[Fe(C₄H₄O₆)(OH)(H₂O)₄]⁻(aq), octahedral, quintet, ligand bound by 1 carboxyl O, protonated at alcohol O ×2; ligand, in any protonation state: L-tartrate; ωB97M-V/SMD//B3LYP-D4 with 12 explicit outer waters; net IAO charge on the outer-sphere waters: -0.28 e
aqueous [TiO(C₆H₅NO₂)(H₂O)₄]²⁺ ion, octahedral, singlet, ligand bound by 1 carboxyl O, protonated at ring N; ligand, in any protonation state: picolinate; ωB97M-V/SMD//B3LYP-D4 with 12 explicit outer waters; net IAO charge on the outer-sphere waters: 0.52 e
aqueous [Hg(NH₂OH)₂(H₂O)₂]²⁺ ion, square planar, singlet, ligand bound by 2 amine N, protonated at O on N ×2; ligand, in any protonation state: hydroxylamine; ωB97M-V/SMD//B3LYP-D4 with 12 explicit outer waters; net IAO charge on the outer-sphere waters: 0.46 e
[Cu(CH₂N₅)₂(OH)(H₂O)₂]⁻(aq), square pyramidal, doublet, ligand bound by 2 ring N; ligand, in any protonation state: 5-aminotetrazolate; ωB97M-V/SMD//B3LYP-D4 with 12 explicit outer waters; net IAO charge on the outer-sphere waters: -0.51 e
aqueous [Hg(C2H4NO2)(OH)], T-shaped, singlet, ligand bound by 1 amine N and 1 carboxyl O; ligand, in any protonation state: glycinate; ωB97M-V/SMD//B3LYP-D4 with 12 explicit outer waters; net IAO charge on the outer-sphere waters: -0.17 e
Hg(HSO₄)(H₂O)₅⁺ (aq), octahedral, singlet, ligand bound by 1 sulfuryl O, protonated at sulfuryl O; ligand, in any protonation state: sulfate; ωB97M-V/SMD//B3LYP-D4 with 12 explicit outer waters; net IAO charge on the outer-sphere waters: 0.40 e
aqueous [Hf(C₅H₇O₂)₂(OH)₂(H₂O)] complex, pentagonal bipyramidal, singlet, ligand bound by 4 carbonyl O; ligand, in any protonation state: acetylacetonate; ωB97M-V/SMD//B3LYP-D4 with 12 explicit outer waters; net IAO charge on the outer-sphere waters: -0.19 e
aqueous [Ce(C₂H₃O₂)₂(OH)(H₂O)₃] complex, dodecahedral, doublet, ligand bound by 4 carboxyl O; ligand, in any protonation state: acetate; ωB97M-V/SMD//B3LYP-D4 with 12 explicit outer waters; net IAO charge on the outer-sphere waters: -0.13 e